| Formula | Symmetry | Case | experiment | Functional | Remark | Result |
|---|---|---|---|---|---|---|
| Ni2GeSi | Pmc2_1 | -3% biaxial strain in the (001) plane | - | WC | - | D(E) averaged from about 0.2 eV below to about 0.2 eV above E_F 0.276 states/eV per atom; strain energy 13.39 meV atom⁻¹; ⟨σ_∥⟩ (tension positive) -6.224 GPa |
| Pb3Ge5S3Se5 | - | two-dimensional (2D) nanosheet | - | GGA-PBEsol | - | calculated minimum direct band gap 1.060 eV |
| Al2GaInN4 | P-4m2 | - | - | GGA-PBE | - | low-frequency dielectric constant 10.5 |
| MoNbN2 | P-3m1 | at 15 GPa | - | SCAN | - | mean atomic volume 9.9 Å³/atom |
| MoS2 | - | sheet, +2% biaxial strain in its plane | - | non-SCC DFTB+LJ (tight binding) | - | strain energy 16.36 meV atom⁻¹; average in-plane stress (tensile positive) 4.094 N/m |
| GeGaSbSe4 | - | two-dimensional (2D) nanosheet | - | GGA-PBE | - | calculated bandgap energy 0.35 eV |
| CdMgPI | P3m1 | -0.5% biaxial strain in the (0001) plane | - | PBE+D3(BJ) | - | calculated minimum direct band gap 0.456 eV |
| rock-salt PbSe | Fm-3m | - | smallest direct gap 0.29 eV (rocksalt, 300 K) | GW (G₀W₀@PBE) | - | calculated minimum direct band gap 0.776 eV |
| VHfSi2 | Pmmm | - | - | PET-MAD-S 1.6 (machine-learned potential) | - | polycrystalline shear modulus in the Voigt-Reuss-Hill approximation 59.13 GPa; polycrystalline Young's modulus (Hill) 155.1 GPa; Voigt-Reuss-Hill Poisson ratio ν_VRH 0.311; polycrystalline longitudinal elastic wave velocity v_l 5.251 km/s; speed of sound (shear waves, polycrystal) 2.748 km/s; Debye temperature from elastic wave velocities 369.9 K |
| ScInGa2O6 | R3 | - | - | LDA | doubtful | m_h* (harmonic average over directions) 1.899 m_0 |
| GaPN2O | Cm | +3% biaxial strain in the (001) plane, other dimensions held | - | GGA-PBEsol | - | strain energy 21.25 meV atom⁻¹; ⟨σ_∥⟩ (tension positive) 9.309 GPa |
| FeLi2O3 | Cmc2_1 | - | - | r²SCAN+rVV10 | - | largest local magnetic moment (spin contribution) 3.054 μ_B |
| ZrTiC2 | P4/nmm | - | - | SevenNet-l3i5 (machine-learned potential) | - | min. optical phonon freq. at Γ (imag. as negative) 142.6 cm⁻¹ |
| Pt2MoNb | Pm | -1% biaxial strain in the (001) plane | - | r²SCAN | - | maximum first-shell bond length around niobium 2.962 angstrom; out-of-plane strain ε_⊥ for the (001) orientation 1.132 % |
| Bi3SbTe6 | Pm | +2.4% uniaxial strain along [100] | - | optB88-vdW | - | calculated minimum direct band gap 0.283 eV |
| YLuSi2O7 | C2 | on the lattice of LuScSi2O7 | - | GGA-PBE | - | calculated bandgap energy 5.08 eV |